Crystal, Case, Theory, Remark, E_m of the substitutional S–Ir vacancy pair along [-101] [eV], E_m of the substitutional S–Ir vacancy pair along [1-21] [eV], Barrier to sulfur migration by an interstitial or interstitialcy mechanism along [-101] [eV], Barrier to sulfur migration by an interstitial or interstitialcy mechanism along [1-21] [eV]
sulfur interfacial diffusion at the coincidence-lattice interface of Ir(111) against O-terminated SiO2 α-quartz (0001), "domain-matched at 13:4 surface unit cells, 13.9° twist, SiO2 carrying strains of -0.4% and -0.4%", r²SCAN, this method missed its lab check; an idealized interface, 2.61, 2.61, 1.60, 1.60